Simulation summary

formula  space group  system  method  remark  result
tetragonal Cd$_2$Hg$_2$S$_3$Se  P4/mmm  -  r2SCAN meta-GGA  -  density of states within about 0.2 eV of the Fermi level 0.228 states/eV per atom
trigonal Al$_3$Co$_4$Ni$_2$  P$\bar{3}$m1  -  r2SCAN meta-GGA  -  density of states within about 0.2 eV of the Fermi level 0.596 states/eV per atom; spin polarisation near the Fermi level -47.22 %; shear modulus (Hill average) 70.11 GPa; Young's modulus (Hill average) 185.2 GPa; elastic constant C11 333.4 GPa; elastic constant C12 112.6 GPa
rhombohedral Zr$_2$TiCr$_2$N$_5$  R3m  -  r2SCAN meta-GGA  -  density of states within about 0.2 eV of the Fermi level 0.284 states/eV per atom; spin polarisation near the Fermi level -21.25 %; largest spin moment on one atom 2.609 μB
InB4NP4  R3m  -  r2SCAN meta-GGA  -  density of states within about 0.2 eV of the Fermi level 0.125 states/eV per atom
rhombohedral Mo$_2$TaN$_3$  R32  -  HSE06 hybrid DFT  -  density of states within about 0.2 eV of the Fermi level 0.417 states/eV per atom; shear modulus (Hill average) 210.2 GPa; Young's modulus (Hill average) 533.2 GPa; elastic constant C11 659.2 GPa; elastic constant C12 189.3 GPa; elastic constant C13 245.7 GPa
cubic V$_2$SiGe  Fm$\bar{3}$m  at 12 GPa  optB88-vdW  -  density of states within about 0.2 eV of the Fermi level 1.089 states/eV per atom; mean Fermi velocity 3.120 10⁵ m/s
EuLi$_4$P$_3$  #123  -  optPBE-vdW  -  density of states within about 0.2 eV of the Fermi level 0.511 states/eV per atom; spin polarisation near the Fermi level 42.51 %; largest spin moment on one atom 6.468 μB
FeIr4Ni2Pd  Pm  -  r2SCAN meta-GGA  -  density of states within about 0.2 eV of the Fermi level 1.076 states/eV per atom; spin polarisation near the Fermi level -13.13 %; largest spin moment on one atom 3.183 μB
Y2AgCd  P4/mmm  -  DFT-LDA  -  density of states within about 0.2 eV of the Fermi level 1.009 states/eV per atom; mean Fermi velocity 2.791 10⁵ m/s
tetragonal SbO$_2$ (antimony tetroxide)  I4$_1$/amd  -  mTASK  -  density of states within about 0.2 eV of the Fermi level 0.214 states/eV per atom
cubic Sr$_3$SiO  Pm$\bar{3}$m  on the lattice of Ca3SiO  WC  -  density of states within about 0.2 eV of the Fermi level 0.042 states/eV per atom
trigonal Cu$_4$Rh$_3$Ta$_3$  P3m1  -  DFT (PBEsol)  -  density of states within about 0.2 eV of the Fermi level 1.028 states/eV per atom
tetragonal Rh$_6$TiHf  P4/mmm  -  r²SCAN+SOC  -  density of states within about 0.2 eV of the Fermi level 0.855 states/eV per atom
monoclinic FeY$_2$C$_2$  C2/m  +3% biaxial strain in the (001) plane, other dimensions held  r2SCAN meta-GGA  doubtful: the cells may be in different spin or electronic states, so their differences needn't come from the stated change  density of states within about 0.2 eV of the Fermi level 0.542 states/eV per atom; spin polarisation near the Fermi level 3.02 %; largest spin moment on one atom 1.441 μB
cubic Ni$_4$ZrSb  F$\bar{4}$3m  -1.2% biaxial strain in the (001) plane  SOGGA  -  density of states within about 0.2 eV of the Fermi level 0.642 states/eV per atom; spin polarisation near the Fermi level -31.99 %; largest spin moment on one atom 0.242 μB
AlB2-type hafnium diboride  -  +3% uniaxial strain along [0001]  TPSS  -  density of states within about 0.2 eV of the Fermi level 0.100 states/eV per atom; energy relative to the unstrained cell 11.13 meV/atom; uniaxial stress, positive in tension 11.96 GPa